Computed values

[r2SCAN-D4//ωB97X-D3(BJ)] the gas-phase dissociative electron attachment e⁻ + TeMe(vinyl) → Te(vinyl)⁻ + CH3 (remark: not checked against measurements): thermochemical threshold Eth(0 K) = 0.13 eV
[CCSD(T)//PBE0-D3(BJ)] gas-phase reaction CH3NCHC(CH2)OH → CH3NCHCCH + H2O (remark: the same calculation in ωB97M-V missed its lab check on main-group barriers): ΔH‡(298 K), single step = 342.4 kJ/mol
[r2SCAN] ZnTe (space group F-43m), 3-layer microtwin on (111), for the two interfaces together: excess volume per unit fault area, ΔV/A = 0.035 angstrom, −eΔφ across the fault, going toward the cation face (φ = electrostatic potential) = -0.018 eV
[RPBE//rev-vdW-DF2] SiHF(ads) → SiH(ads) + F(ads) on TiSi2(111) (C54 phase, Si termination, Si precoverage 17.6 nm⁻²), periodic surface cell of 1.36 square nanometres (remark: the layer has a lower arrangement that the search missed; the surface itself rearranges; the layer rearranges into a lower form than its reference; the search may have missed a lower arrangement of the layer): change in apparent activation energy relative to the clean surface, both measured from the gas phase = -0.16 eV
[PBEsol + transition-state theory with r2SCAN vibrations] CaSi2 (space group R-3m), Ca vacancy (remark: the same calculation in r2SCAN missed its lab check on diffusion in compounds): log10 of the basal-plane defect diffusion coefficient in cm²/s at 300 °C = -11.5
[r2SCAN+rVV10] bare a-InGaZnO4 surface, surface Zn atom (bonded to 3 O, and to Cl of the adsorbate; 1.7 Å below the adsorbate-free surface's top heavy atom) beside intact adsorbed GaCl3, adsorbed at a surface density of 0.86 × 10¹⁴ per cm² (remark: one small patch, and a learned potential made the glass; partly dissociated, with a bond stretched by over 18%): minimum Zn–O bond length = 1.91 angstrom, longest Zn–O bond = 2.04 angstrom, Zn–Cl(ads) bond length = 2.23 angstrom
[RPBE//rev-vdW-DF2] *NHNH → *NHN + *H over Rh(211): activation energy from the adsorbed reactant = 1.04 eV, apparent activation energy relative to the gas-phase reactant = -0.48 eV
[r2SCAN with HSE06 band edges] MgO (space group Fm-3m), interstitial Ar, in the growth that favours it most, with chemical potentials relative to the elements of 0 eV for Ar (remark: a lower state may be missing; not checked against measurements): defect formation energy of the +1 charge state for EF at the valence band edge = 9.78 eV, defect formation energy of the 0 charge state for EF at the valence band edge = 12.57 eV, ΔHf (EF = E_VBM + Eg/2) = 12.57 eV
[PBE0-D3(BJ)//ωB97X-D3(BJ)] e + IrOI → O + IrI+ + 2e (dissociative ionization, gas phase) (remark: not checked against measurements; a ground state's spin is unsure): thermochemical threshold Eth(0 K) = 13.28 eV
[PBEsol on HSE06 geometries] c-BN, C incorporated on the N sublattice, charge 0, spin 1/2, about C3v symmetry, nucleus: B with 4 N at 1.56 Å, 3.88 Å from the atom with the most spin, mean of 3 alike: a_iso(¹¹B) = 0.34 MHz, dipolar hyperfine coupling T of ¹¹B (A∥ = a_iso + 2T) = 0.80 MHz, ¹¹B quadrupolar coupling constant CQ = -0.12 MHz, local spin population from Voronoi analysis = 0.004 electrons
[r2SCAN+rVV10] one Sb atom on free-standing graphene with a six-atom hole (one ring) whose 6 rim atoms each carry one H, where it lands: Sb Bader charge = 0.06 e, Hirshfeld magnetic moment of Sb = 2.75 Bohr magnetons, total magnetic moment = 3 Bohr magnetons, d_min(Sb–H) = 3.34 angstrom, d_min(Sb–C) = 3.92 angstrom
[r2SCAN+rVV10] amorphous SiO2 surface bearing 4.1 OH groups per nm², bis(cyclopentadienyl)cobalt adsorbed on a full inhibitor layer of bis(dimethylamino)dimethylsilane (bound by SiMe2(NMe2)2 + H* → SiC4H12N* + C2H7N; 2.1 per nm²), 1.45 nm² periodic slab model (remark: not checked against measurements; one patch of a glass that a learned potential made; the slab has a lower form): adsorption energy for molecular (undissociated) adsorption, negative if favourable = -0.72 eV
[r2SCAN] monoclinic (P21/c) ZrO2 with Al on 6.25% of the cation sites, compensating vacancies on 1.56% of the O sites and uncompensated vacancies on 1.56% of the O sites, stress-free, one quasi-random Zr30Al2O62 cell (remark: not checked against measurements): shortest edge length of the pseudo-cubic unit cell = 5.153 angstrom, intermediate edge length of the pseudocubic cell = 5.182 angstrom, max(apc, bpc, cpc) = 5.320 angstrom
[HSE06 on r2SCAN+rVV10 geometries] t-HfO2 (112) slab in vacuum (P42/nmc, 6 cation layers), indices in the a, b, c = 3.6, 3.6, 5.2 Å setting, adsorbate-free, no symmetry breaking allowed (remark: not checked against measurements; keeps its phase only while its symmetry is held; the k-mesh can miss a band edge): IP (average of both sides) = 6.18 eV, electron affinity χ (two-surface average) = 1.31 eV, computed Eg (counting any surface states) = 4.87 eV
[dielectric-dependent range-separated hybrid r2SCAN] an adatom of H on free-standing monolayer MoS2 (2H) under 2% biaxial tension (remark: a charge is only barely stable; such values missed their lab check): (0/-) acceptor level above the valence band = 2.17 eV, (0/-) acceptor level below the conduction band = 0.06 eV, defect level ε(0/-1) with respect to the vacuum level = -4.33 eV
[r2SCAN+rVV10//rev-vdW-DF2] adsorbed CH3C(C)C(CH3)CO on Ru(10-15) (remark: the same calculation in rev-vdW-DF2 missed its lab check): formation energy E_f with respect to gaseous CH4, H2O and H2 = 4.56 eV
[rev-vdW-DF2//r2SCAN+rVV10] solid MgCl2 (space group R-3m), etch reaction MgCl2(s) + C2H6(g) → MgCl(C2H5)(g) + HCl(g) (remark: only r2SCAN+rVV10 has a lab check's verdict): total reaction energy per atom removed = 4.65 eV
[r2SCAN+rVV10] hydrogenated amorphous silicon carbonitride (SiCN:H) with 39% H (modelled as Si36N22C28H54), reaction Si-N + HF → Si-F + H-N of one molecule with one Si-N bond, at one 1.76 Å bond picked for a low transition state, with the attacked Si bonded to 1 H, 1 N and 2 C, and the leaving N to 3 Si at angles of 106° and 117° to the bond (remark: the glass is a bond-switching model): ZPVE contribution to the reactant-complex energy (w.r.t. the infinitely separated molecule and glass) = 0.06 eV, ZPE correction to ΔE_rxn (relative to the separated gas molecule and glass) = 0.11 eV
[ωB97M-V/SMD//B3LYP-D4] second transition state in the aqueous cleavage of the Si-Si bond of SiH(SiH3)2-SiH3 (a cluster model of silicon) by HF2⁻ with NH4⁺, 3 further explicit waters, etchant at 1 mol/L, its parts already together, associative path; at this point: Si-Si breaks and 2 H transfers: Wiberg bond index of the Si–Si bond to the leaving group = 0.09, IAO atomic charge at the Si centre = 0.69 e, intrinsic atomic orbital (IAO) charge of the departing silicon = -0.10 e
[r2SCAN+rVV10] clean AlAs(110), band of the skeletal bend at C bonded to As and three C (mixed with the C-C stretch of CH3 bonded to C; rock of CH3 bonded to C; the highest in wavenumber of 3 such; 2 modes per cell) at the reacting site after the step AsH2C(CH3)3(g) → AsHC(CH3)3* + H* (at two bonded surface atoms (bare Al and bare As)), slab model with a cell area of 1.4 nm² (remark: the product may have lower forms): intensity-weighted band center in the harmonic approximation = 1231 cm-1
[BEEF-vdW on rescaled rev-vdW-DF2 geometries] substitutional Si on one Al site 2.9 Å below the Al-terminated NiAl(100) surface (remark: the same calculation in rev-vdW-DF2 missed its lab check on pure metals): segregation energy relative to the equivalent site 5.7 Å below the surface (negative if this site is favored) = 0.12 eV
[ωB97M-V//ωB97X-D3(BJ)] gas-phase dissociative electron attachment e⁻ + TiCl2(NEtMe) → TiCl(NEtMe) + Cl⁻ (remark: not checked against measurements): thermochemical threshold Eth(0 K) = 1.22 eV
[r2SCAN] amorphous In-Ga-Zn oxide (In:Ga:Zn = 1:3:6), Ga atom (bonded to 4 O; 3.45 Å from the defect) at an O vacancy holding two H (charge 0; as two H on metals; the missing O was bonded to 1 Ga and 3 Zn; nearest metals Zn at 2.0 Å, Zn at 2.1 Å, Ga at 2.6 Å, Zn at 2.8 Å and Zn at 3.3 Å) (remark: such values missed their lab check; a learned potential made the glass): ⁷¹Ga NMR quadrupolar coupling parameter C_Q = 22.8 MHz, EFG asymmetry parameter η = 0.22
[PBEsol + a wind-force scattering model] Ta (space group Im-3m), hop of a single Mo impurity into an adjacent Ta vacancy, jump distance 2.86 Å, fractional displacement (0.5, 0.5, 0.5) (remark: the same calculation in r2SCAN missed its lab check; its sign is often wrong in transition metals): K (= Z*w·ρ, j ∥ jump direction, negative along the electron flow) = 127 μΩ-cm